Computed values

crystal	space group	system	theory	remark	result
LaRh2In2B	P4/mmm	on the lattice of LaCo2In2B	PET-OMat-S (machine-learned potential)	without LO-TO splitting	highest-frequency Γ mode without LO–TO splitting 540 cm⁻¹
InTiHf3	Imm2	+3% [100] uniaxial strain, lateral dimensions fixed	LDA	-	near-Fermi-level density of states (DOS, window half-width ≈ 0.2 eV) 1.083 states/eV per atom; E_strain 7.369 meV atom⁻¹; uniaxial stress (+ tensile, − compressive) 4.382 GPa
AlIn2	C2/m	at the lattice parameters of In2Sn	PET-OMAD-S (machine-learned potential)	doubtful: it relaxed to a cell whose proportions differ from the given one's by over 8%; without LO-TO splitting	highest-frequency Γ mode without LO–TO splitting 153 cm⁻¹
AlNaPH	P6_3mc	-	LDA	-	atomic volume 17 Å^3/atom
ZnPdAu2	P4/mmm	-	SOGGA	-	atomic volume 15 Å^3/atom
ordered In0.2Ga0.8P0.2As0.8	R3m	external pressure of 1 GPa	PBEsol	without LO-TO splitting	highest-frequency Γ mode without LO–TO splitting 359 cm⁻¹
Rb2AuBr	R-3m	-	TPSS	-	harmonic average of the effective mass of holes over crystal directions 3.406 m_e
CTe2 (carbon ditelluride)	Ibam	-	HSE06+D3(BJ)	without LO-TO splitting	highest-frequency Γ mode without LO–TO splitting 1048 cm⁻¹